DFT results

[MACE-MPA-0 (machine-learned potential)] tetragonal Ti₂CoPd (P4/mmm), (110)-oriented surface, 9.9 Å film: surface formation energy = 1.76 J/m^2
[r2SCAN meta-GGA] tetragonal RuCuAl₃ (I4mm), Al_Ru⁰ defect, 25-atom cell: density of states N(E) averaged over approximately EF ± 0.4 eV = 0.259 states/eV per atom
[rev-vdW-DF2] monoclinic WReS₄ (Cm), isolated sheet, 2 layers: work function Φ = 4.52 eV
[DFT (PBEsol)] tetragonal HfTaC₂ (P4/nmm), (110)-oriented surface, 6.8 Å film: density of states N(E) averaged over approximately EF ± 0.2 eV = 0.237 states/eV per atom
[r2SCAN meta-GGA] tetragonal Hf₄RuRh₃ (I4/mmm): cell length a = 4.531 angstrom, lattice parameter c = 13.35 angstrom, calculated density = 13.62 g/cm^3, average nearest-neighbor distance = 2.786 angstrom, smallest interatomic separation = 2.777 angstrom
[r2SCAN meta-GGA] TaNbW2S8 (P3m1), neutral W vacancy (site 2 of 2), 36-atom cell: density of states N(E) averaged over approximately EF ± 0.4 eV = 0.373 states/eV per atom
[r²SCAN+D3(BJ)] monoclinic As₂O₃ (C2), isolated sheet, 4 layers: cleaving energy = 0.25 J/m^2
[MACE-MPA-0 (machine-learned potential)] hexagonal BaPd₂Cu₃ (P6/mmm), Au_Pd defect, 1 in 12: substitution energy E_sub = 0.05 eV